Computed values

## Cs4PrDy2BiSeS7 in Cm, No. 8
r²SCAN results
volume: 30.6 Å³/atom

## As<sub>2</sub>Cs<sub>2</sub>LiRh<sub>2</sub>Se<sub>2</sub>Zn in No. 115
r²SCAN results
formation energy: -0.99 eV/atom

## ThS2 in P4/nmm
vdW-DF3-opt2 results
formation energy: -2.04 eV/atom
experimental value: ThS2 (Pnma): formation enthalpy -626.3 kJ/mol (298 K)

## RbS<sub>2</sub>SnTeTl in No. 62
optB86b-vdW results
density: 5.04 g/cm³
energy above competing phases: 62 meV/atom

## Mo<sub>3</sub>V<sub>2</sub> in No. 166, (11-26) surface
r²SCAN results
work function: 3.93 eV

## NbS<sub>4</sub>Te in No. 14
r2SCAN, from the optical spectrum results
plasma energy of the free electrons: 4.33 eV

## PbPtTi<sub>6</sub> in No. 200
GGA-PBEsol results
density: 8.65 g/cm³
energy above competing phases: 7 meV/atom
states at Fermi level: 1.16 per eV per atom

## As<sub>2</sub>BaPd<sub>2</sub> in No. 123, (1 0 3) surface
r²SCAN results
surface energy: 0.75 J/m2

## NaPb<sub>2</sub> in No. 164
a learned potential, on a structure that the potential relaxed and DFT didn't results
volume by a learned potential, on a structure that it relaxed and DFT didn't: 28.40 Å³ per atom
formation energy by a learned potential, on a structure that it relaxed and DFT didn't: -0.147 eV per atom
energy above rivals by a learned potential, on a structure that it relaxed and DFT didn't: 14 meV per atom

## OsTc3N2 in P3m1
r²SCAN results
magnetic moment: 0.00 μB/atom

## AgAl<sub>2</sub>LiTe<sub>4</sub> in No. 82
DD-RSH-CAM with spin-orbit coupling results
calculated excess of the least direct gap over the band gap by DD-RSH-CAM: 0.00 eV

## BeIrSbS2 in Pca21, wavelength: 430, thickness: 500, diameter: 20, bias: 1.2, gap: HSE06, bands: semilocal
a photodiode's simulation (drift-diffusion, with HSE06's gap and AMSET on r2SCAN's bands) results
photodiode bandwidth: 26.97 GHz
quantum efficiency at 430 nm: 99 %
bandwidth-efficiency product: 26.79 GHz
saturation current density: 5761.9 A/cm²

## F<sub>3</sub>Sn in No. 132
HSE results
calculated least direct gap: 4.04 eV
calculated band gap with spin-orbit coupling: 4.03 eV

## B<sub>2</sub>C<sub>14</sub>Ca in No. 65, (0 0 1) surface
r²SCAN results
surface energy: 0.51 J/m2

## Al<sub>6</sub>La<sub>3</sub>O<sub>10</sub>Si<sub>6</sub>SrTh<sub>4</sub> in No. 160
Meep, on r2SCAN results
wire-grid extinction ratio at 365 nm: 30.3 dB
wire-grid transmittance at 365 nm: 65 %

## PbSeSnTe in No. 160
r2SCAN+rVV10 results
volume: 30.4 Å³/atom